First-principles data

TiMo5Si2 (P-4m2) by DFT-r2SCAN -> reflectivity (450 nm) 57 %, reflectivity (550 nm) 61 %, reflectivity (633 nm) 59 %, reflectivity (650 nm) 59 %
LaCuAu3 intermetallic (Cmcm) by DFT-r2SCAN -> reflectivity (450 nm) 44 %, reflectivity (550 nm) 54 %, reflectivity (633 nm) 55 %, reflectivity (650 nm) 56 %
C5H7BrO2 (P212121) by r2SCAN+rVV10 -> electron effective mass 8.60 mₑ
AgPS2 (R-3) by DFT-HSE06 -> calculated electronic band gap 2.71 eV
NbTi2La2RbO10 (P4mm) by r2SCAN + spin-orbit coupling -> SOC-induced valence-band spin splitting 0.00 meV, magnitude of the conduction-band spin splitting 0.00 meV
HfKSe2F (P21/m) by r2SCAN+rVV10 -> electric field gradient (EFG) Vzz at potassium nuclei 1.07 ×10²¹ V/m², asymmetry parameter of the electric field gradient at K 0.39, K NQCC (absolute value) 1.56 MHz, K NQR frequency ν_NQR (highest line) 0.799 MHz, electric field gradient (EFG) Vzz at hafnium nuclei -14.7 ×10²¹ V/m², asymmetry parameter of the electric field gradient at Hf 0.06
indium aluminum vanadium chloride InAlVCl6 (P-31c) by r2SCAN+U+rVV10 -> atomic volume 26.3 Å³ per atom
Li3CmS3 (R-3) by DFT-r2SCAN -> m* of holes parallel to the (001) plane 2.5 mₑ, hole mass parallel to the c-axis 0.89 mₑ